Simulation summary

Compound	System	Theory	Remark	log10 θeq of the intact molecule at 250 °C, neglecting reactions
clean (0001) facet of Ru	RuO4 adsorbed on a full inhibitor layer of C6H6 (bound by C6H6 → C6H6*; 2.5 per nm²), surface cell area 1.57 nm², p = 10 Pa	transition-state theory on rev-vdW-DF2//r²SCAN+rVV10	not checked against measurements; with estimated vibrations	0.0
a-SiO₂ with a surface OH coverage of 4.1 per nm²	iodoethane adsorbed, surface cell area 1.45 nm², p = 10 Pa	transition-state theory on ωB97M-V//r²SCAN+rVV10	not checked against measurements; one patch of a glass that a learned potential made; the slab has a lower form	-5.8
bare W(110)	(cyclopentadienyl)tris(dimethylamido)hafnium adsorbed on a full inhibitor layer of methanesulfonic acid (bound by MeSO3H → CH3SO3* + ½ H2; 6.1 per nm²), less one molecule per cell,, 1.48 nm² cell, gas at 10 Pa	transition-state theory on optB88-vdW//r²SCAN+rVV10	not checked against measurements; with estimated vibrations	-6.1
amorphous Si₃N₄ film surface with NH₂ and NH site densities of 4.3 and 4.3 nm⁻², respectively	tetrakis(dimethylamido)titanium adsorbed on a full inhibitor layer of acetylacetone (enol) (bound by Hacac + NH2* → C5H7O2* + NH3; 3.4 per nm²), less one molecule per cell,, surface cell area 1.16 nm², p = 10 Pa	transition-state theory on r²SCAN+rVV10	not checked against measurements; one patch of a glass that a learned potential made; the slab has a lower form; with estimated vibrations	-10.7
a-Al₂O₃ with a surface OH coverage of 7.2 per nm²	tris(dimethylamino)(methyl)silane adsorbed, surface cell area 1.11 nm², p = 10 Pa	transition-state theory on rev-vdW-DF2//r²SCAN+rVV10	not checked against measurements; one patch of a glass that a learned potential made; the slab has a lower form	-9.2
bare TiN(100)	(2,4-dimethylpentadienyl)(ethylcyclopentadienyl)ruthenium adsorbed on a full inhibitor layer of 3-hexyne (bound by hexyne → C6H9* + ½ H2; 2.8 per nm²), 1.78 nm² cell, gas at 10 Pa	transition-state theory on optB88-vdW//r²SCAN+rVV10	not checked against measurements; with estimated vibrations	-5.8
clean (111) facet of Cu	(cyclopentadienyl)tris(dimethylamido)hafnium adsorbed on a full inhibitor layer of methanethiol (bound by MeSH → CH3S* + ½ H2; 6.1 per nm²), less one molecule per cell,, surface cell area 1.48 nm², p = 10 Pa	transition-state theory on r²SCAN+rVV10	not checked against measurements; with estimated vibrations	-7.6
hydroxylated (-111) surface of monoclinic ZrO₂, with 4.5 bridging OH groups per nm²	H2O adsorbed on a full inhibitor layer of aniline (bound by aniline + OH* → C6H6N* + H2O; 2.3 per nm²), surface cell area 1.33 nm², p = 10 Pa	transition-state theory on rev-vdW-DF2//r²SCAN+rVV10	r2SCAN+rVV10 missed its lab check on layers' densities and losses	-4.7
a-HfO₂ with a surface OH coverage of 6.7 per nm²	tetrakis(ethylmethylamido)hafnium adsorbed on a full inhibitor layer of acetic acid (bound by AcOH + OH* → C2H3O2* + H2O; 6.7 per nm²), less one molecule per cell,, surface cell area 1.19 nm², p = 10 Pa	transition-state theory on optB88-vdW//r²SCAN+rVV10	not checked against measurements; crowded by its periodic images; one patch of a glass that a learned potential made; with estimated vibrations	-9.1